Relaxed structures from a DFT study of the aqueous equilibrium [Hf(OH)4(H2O)2] + C6H15NO3 ⇌ [Hf(C6H12NO3)(OH)(H2O)2] + 3 H2O; ligand, in any protonation state: triethanolamine

They can include metastable forms and fragments. Learned potentials proposed many of the starting structures.

A dissolved species (6 C, 15 H, 1 Hf, 1 N and 5 O atoms, singlet), relaxed in B3LYP-D4 in a continuum of water:
28
pbc="F F F"
Hf 0.897 -1.099 -0.995
N -0.019 0.497 0.651
C 0.092 -0.24 1.931
C -0.412 -1.675 1.747
O 0.034 -2.174 0.507
C 0.912 1.649 0.563
C 1.174 1.967 -0.909
O 1.416 0.771 -1.612
C -1.412 0.905 0.332
C -2.157 -0.129 -0.499
O -1.333 -0.562 -1.601
H 1.159 -0.268 2.194
H -0.449 0.277 2.743
H -0.032 -2.293 2.581
H -1.515 -1.714 1.803
H 1.856 1.343 1.037
H 0.525 2.529 1.108
H 2.039 2.652 -0.978
H 0.311 2.5 -1.353
H -1.974 1.11 1.259
H -1.372 1.841 -0.241
H -3.094 0.297 -0.884
H -2.396 -1.034 0.069
O 0.795 -2.205 -2.693
O 2.772 -1.616 -0.401
H 3.538 -1.169 -0.788
H 0.007 -2.254 -3.251
H -1.363 0.092 -2.319

A dissolved species (6 C, 17 H, 1 Hf, 1 N and 6 O atoms, singlet), relaxed in B3LYP-D4 in a continuum of water:
31
pbc="F F F"
Hf 0.781 -1.389 -0.886
N -0.697 0.364 0.243
C -1.454 0.923 -0.903
C -1.891 -0.19 -1.859
O -0.846 -1.118 -2.042
C -0.111 1.438 1.087
C 0.894 2.39 0.449
O 2.146 1.801 0.104
C -1.567 -0.48 1.113
C -0.756 -1.602 1.75
O -0.063 -2.301 0.744
H -0.786 1.607 -1.442
H -2.328 1.507 -0.557
H -2.178 0.27 -2.822
H -2.789 -0.708 -1.476
H -0.937 2.063 1.479
H 0.365 0.957 1.954
H 0.468 2.897 -0.432
H 1.1 3.169 1.199
H -2.069 0.143 1.873
H -2.348 -0.935 0.492
H -1.442 -2.273 2.298
H -0.046 -1.193 2.497
O 1.859 0.098 -1.904
O 1.575 -3.04 -1.697
O 2.325 -0.793 0.711
H 2.794 -0.08 -2.081
H 2.045 1.321 -0.765
H 1.415 -3.968 -1.478
H 2.41 0.198 0.732
H 2.129 -1.077 1.619

A dissolved species (6 C, 15 H, 1 Hf, 1 N and 5 O atoms, singlet), relaxed in B3LYP-D4 in a continuum of water:
28
pbc="F F F"
Hf 1.009 -0.487 1.062
N -0.531 0.141 -0.766
C -0.014 1.391 -1.37
C 0.764 2.186 -0.322
O 1.64 1.314 0.366
C -1.832 0.321 -0.089
C -2.047 -0.808 0.922
O -0.852 -1.055 1.632
C -0.515 -0.995 -1.713
C 0.902 -1.562 -1.8
O 1.432 -1.726 -0.503
H 0.673 1.115 -2.182
H -0.831 1.989 -1.811
H 0.069 2.67 0.39
H 1.329 2.994 -0.82
H -1.796 1.281 0.447
H -2.664 0.372 -0.816
H -2.376 -1.732 0.41
H -2.862 -0.52 1.612
H -1.185 -1.774 -1.327
H -0.891 -0.691 -2.707
H 1.55 -0.887 -2.391
H 0.871 -2.527 -2.337
O 0.765 0.817 3.016
O 2.448 -1.426 2.172
H 1.524 1.349 3.305
H 2.997 -2.133 1.806
H 0.423 0.383 3.815

A dissolved species (6 C, 17 H, 1 Hf, 1 N and 6 O atoms, singlet), relaxed in B3LYP-D4 in a continuum of water:
31
pbc="F F F"
Hf 0.159 -0.18 1.232
N -0.164 0.489 -1.164
C -1.621 0.646 -1.35
C -2.224 1.283 -0.101
O -1.688 0.665 1.044
C 0.394 -0.602 -1.992
C 0.113 -1.941 -1.319
O 0.445 -1.86 0.046
C 0.572 1.758 -1.341
C 1.858 1.708 -0.521
O 1.569 1.219 0.768
H -2.053 -0.356 -1.48
H -1.849 1.232 -2.259
H -3.323 1.17 -0.133
H -2.016 2.37 -0.08
H 1.482 -0.46 -2.051
H -0.007 -0.564 -3.022
H 0.705 -2.727 -1.824
H -0.952 -2.22 -1.445
H 0.774 1.958 -2.409
H -0.058 2.574 -0.96
H 2.609 1.063 -1.017
H 2.295 2.722 -0.468
O -1.086 -1.911 2.34
O 0.222 0.43 3.242
O 1.953 -1.389 2.233
H 2.006 -2.325 1.982
H -0.805 -2.814 2.121
H -0.201 1.283 3.417
H -1.086 -1.858 3.309
H 1.977 -1.364 3.203

A dissolved species with 12 outer waters (6 C, 41 H, 1 Hf, 1 N and 18 O atoms, singlet), relaxed in B3LYP-D4 in a continuum of water:
67
pbc="F F F"
Hf 0.117 0.406 0.087
N 0.014 1.251 -2.249
C -1.257 1.998 -2.376
C -1.501 2.794 -1.103
O -1.193 1.981 0.008
C 0.053 0.094 -3.174
C -0.662 -1.08 -2.528
O -0.153 -1.24 -1.212
C 1.198 2.125 -2.408
C 2.395 1.475 -1.731
O 2.019 1.036 -0.435
H -2.064 1.263 -2.497
H -1.247 2.645 -3.271
H -2.557 3.115 -1.068
H -0.884 3.71 -1.081
H 1.102 -0.182 -3.34
H -0.386 0.359 -4.151
H -0.487 -1.995 -3.119
H -1.752 -0.914 -2.496
H 1.398 2.33 -3.474
H 0.987 3.083 -1.914
H 2.765 0.618 -2.319
H 3.22 2.204 -1.662
O -1.735 -0.627 1.066
O 0.494 1.126 2.073
O 1.091 -1.332 1.217
H 1.134 -2.296 1.007
H -1.696 -1.61 0.996
H 0.571 2.091 2.108
H -1.855 -0.389 2.02
H 1.544 -1.177 2.075
O 2.245 -0.238 3.451
H 1.589 0.411 3.051
H 1.941 -0.419 4.352
O 3.351 2.754 1.278
H 3.903 2.116 1.777
H 2.809 2.169 0.7
O 2.201 -2.568 -1.667
H 2.915 -2.031 -1.275
H 1.383 -2.032 -1.501
O -3.904 -0.352 -0.736
H -4.054 -1.317 -0.854
H -3.127 -0.321 -0.141
O 1.311 -3.963 0.516
H 1.745 -3.664 -0.322
H 1.984 -4.465 1
O 4.726 0.57 2.509
H 3.907 0.274 2.969
H 4.679 0.094 1.654
O -5.272 1.487 0.89
H -4.915 0.792 0.295
H -4.466 1.868 1.31
O -1.626 0.465 3.522
H -0.748 0.738 3.123
H -1.427 -0.018 4.337
O 3.936 -0.841 0.09
H 3.539 -1.478 0.703
H 3.221 -0.165 -0.04
O -1.424 -3.157 0.066
H -0.734 -3.758 0.398
H -0.912 -2.506 -0.5
O -2.92 2.512 2.005
H -2.649 1.897 2.713
H -2.26 2.332 1.281
O -3.962 -3.152 -1
H -4.583 -3.605 -0.41
H -3.074 -3.29 -0.593

A dissolved species with 12 outer waters (6 C, 41 H, 1 Hf, 1 N and 18 O atoms, singlet), relaxed in B3LYP-D4 in a continuum of water:
67
pbc="F F F"
Hf 0.045 0.156 0.066
N -0.271 0.891 -2.352
C -1.654 1.4 -2.481
C -2.074 2.031 -1.163
O -1.798 1.102 -0.125
C -0.043 -0.309 -3.19
C -0.517 -1.538 -2.432
O 0.07 -1.527 -1.145
C 0.731 1.946 -2.613
C 1.999 1.629 -1.84
O 1.644 1.361 -0.493
H -2.318 0.55 -2.689
H -1.739 2.11 -3.322
H -3.151 2.268 -1.185
H -1.532 2.975 -0.983
H 1.036 -0.404 -3.37
H -0.543 -0.206 -4.169
H -0.225 -2.45 -2.982
H -1.618 -1.548 -2.354
H 0.925 2.05 -3.695
H 0.327 2.901 -2.249
H 2.524 0.76 -2.273
H 2.691 2.487 -1.888
O -1.266 -1.236 1.332
O 0.259 1.103 1.984
O 1.63 -1.139 1.072
H 1.571 -2.131 1.117
H -1.224 -2.222 1.259
H 0.008 2.042 2.001
H -1.427 -0.991 2.271
H 2.033 -0.807 1.905
O -3.189 -3.335 -0.943
H -4.016 -3.829 -0.839
H -3.429 -2.389 -0.77
O 2.428 -2.819 -1.526
H 1.608 -2.276 -1.394
H 3.163 -2.239 -1.225
O 4.592 -1.202 -0.699
H 4.398 -0.426 -0.114
H 5.234 -1.733 -0.204
O -3.849 -0.701 -0.483
H -3.072 -0.111 -0.308
H -4.388 -0.643 0.319
O 2.498 0.411 3.155
H 1.626 0.795 2.834
H 2.374 0.174 4.085
O 3.987 1.044 0.797
H 3.109 1.198 0.353
H 3.732 0.817 1.711
O -1.476 0.104 3.682
H -0.726 0.528 3.162
H -1.113 -0.14 4.546
O 1.299 3.955 0.465
H 0.509 3.953 1.04
H 1.394 3.016 0.183
O 1.519 -3.826 0.915
H 0.552 -3.948 0.797
H 1.88 -3.701 0.007
O -1.285 -3.904 0.885
H -1.997 -3.799 0.198
H -1.671 -4.452 1.585
O -2.992 1.997 2.116
H -2.586 1.616 1.291
H -2.692 1.392 2.821
O -0.954 3.846 2.2
H -1.749 3.255 2.223
H -0.81 4.119 3.118
